First-principles data

BIr4Mg2Sc2 in I4/mmm was studied in GGA-PBEsol, where its lowest optical phonon at the zone centre (negative if imaginary) equals 82.90 cm⁻¹.
Within PET-OMAD-S (machine-learned potential), AuCaSrZn in Amm2 is found to have a lowest optical phonon at the zone centre (negative if imaginary) of 79.15 cm⁻¹.
AsCuZr4 in P4/mcc was studied in GGA-PBEsol, where its lowest optical phonon at the zone centre (negative if imaginary) equals 110.2 cm⁻¹.
CuLaSrTe3 in P21/m was studied in PET-OMat-S (machine-learned potential), where its lowest optical phonon at the zone centre (negative if imaginary) equals 22.08 cm⁻¹.
AtK2LaO6 in Fm-3m was studied in GGA-PBEsol, where its lowest optical phonon at the zone centre (negative if imaginary) equals -34.66 cm⁻¹ and its birefringence (extraordinary less ordinary index) equals 0.000.
Within PET-OMat-S (machine-learned potential), Fe2MnNi in R-3m is found to have a lowest optical phonon at the zone centre (negative if imaginary) of 105.7 cm⁻¹.
Within GGA-PBEsol, MoTa5 in P4/mmm is found to have a lowest optical phonon at the zone centre (negative if imaginary) of 50.63 cm⁻¹.
ordered GaP0.8As0.2 in I-4m2 was studied in MACE-MPA-0 (machine-learned potential), where its lowest optical phonon at the zone centre (negative if imaginary) equals 67.04 cm⁻¹.
Ga2LaSc2 in I4/mmm was studied in PET-OMAD-S (machine-learned potential), where its lowest optical phonon at the zone centre (negative if imaginary) equals 79.20 cm⁻¹.
ordered LaP0.2As0.8 in Immm was studied in PET-OMat-S (machine-learned potential), where its lowest optical phonon at the zone centre (negative if imaginary) equals 61.49 cm⁻¹.
Within GGA-PBEsol, Ta6Mo5Co in Immm is found to have a lowest optical phonon at the zone centre (negative if imaginary) of 108.0 cm⁻¹.
Within PET-MAD-S 1.6 (machine-learned potential), Cs2HPbSb in P21/m is found to have a lowest optical phonon at the zone centre (negative if imaginary) of 26.94 cm⁻¹.